Calculated properties

isolated W adatom at a close-packed step edge of Cu(100) | GGA-PBEsol (remark: the same calculation in r2SCAN+rVV10 missed its lab check on metal adatoms; the adatom is metastable, as it's lower once it enters or rearranges the surface; functionals disagree on its spin) | adsorption energy of the adatom attached to the step from the lower terrace, free-atom reference (negative = bound): -5.001 eV
single Ir adatom at an A-type step on Ir(111) with Sn in every other edge site | RPBE (remark: the same calculation in r2SCAN+rVV10 missed its lab check on metal adatoms; the adatom is metastable, as it's lower once it enters or rearranges the surface; the added element's arrangement is assumed) | adsorption energy of the adatom attached to the step from the lower terrace, free-atom reference (negative = bound): -5.855 eV
isolated Cu adatom at a close-packed step edge of Mo(110) | GGA-PBEsol (remark: the same calculation in r2SCAN+rVV10 missed its lab check on metal adatoms) | adsorption energy of the adatom attached to the step from the lower terrace, free-atom reference (negative = bound): -4.280 eV
a single Ir adatom at a B step (with a triangular microfacet) of Rh(111) | GGA-PBEsol (remark: the same calculation in r2SCAN+rVV10 missed its lab check on metal adatoms; the adatom is metastable, as it's lower once it enters or rearranges the surface) | adsorption energy of the adatom attached to the step from the lower terrace, free-atom reference (negative = bound): -7.172 eV